Computed values

compound, space group, theory, formation energy [eV/atom]
orthorhombic Co3Pd2Ga8, "Cmmm, no. 65", r²SCAN, -0.3
cubic AlTa4Se8, "F-43m, no. 216", r²SCAN, -0.9
rhombohedral V3Mn4Si, "R-3m, no. 166", r²SCAN, -0.3
rhombohedral RhTe6I3, "R-3c, no. 167", r2SCAN+rVV10, -0.2
triclinic LiHg2Br5, "P1, no. 1", r2SCAN+rVV10, -0.8
NdNi4B, P6/mmm, r²SCAN, -0.4
tetragonal Fe3Rh4Ga, "P4/mmm, no. 123", r²SCAN, -0.4
orthorhombic Mg2Ag8Zn, "Imm2, no. 44", r²SCAN, 0.0
orthorhombic NiPtCuSn, "Pmmm, no. 47", r²SCAN, -0.2
tetragonal Ti6FeRh, "I4/mmm, no. 139", r²SCAN, -0.2
rhombohedral ZrNb2V9, "R-3m, no. 166", r²SCAN, 0.1
rhombohedral LiTlGa2Cl8, "R-3, no. 148", r2SCAN+rVV10, -1.5
tetragonal Pd3Ag, "I4/mmm, no. 139", r²SCAN, 0.0
tetragonal MnFe2P, "I-4, no. 82", r²SCAN, -0.3
Ba2LaRhO6, C2/m, r²SCAN, -2.5
monoclinic RbPbSnBr5, "C2/c, no. 15", r2SCAN+rVV10, -1.2
monoclinic K3Ba2UO6, "C2/m, no. 12", r2SCAN+U, -2.7
monoclinic Zn3GeTe2F6, "C2, no. 5", r²SCAN, -1.9
monoclinic Ag2Pt3Se8, "C2/m, no. 12", r²SCAN, -0.3
cubic Rb2NaZrCl6, "Fm-3m, no. 225", r2SCAN+rVV10, -2.2
orthorhombic Tl2Pu2Br7, "Cmmm, no. 65", r2SCAN+U, -1.6
ZrNbPt4, C2/m, r²SCAN, -0.9
tetragonal Hf2FeIr2CuGa2, "P-4m2, no. 115", r²SCAN, -0.6
trigonal MnInPuCl6, "P-31c, no. 163", r2SCAN+U+rVV10, -1.8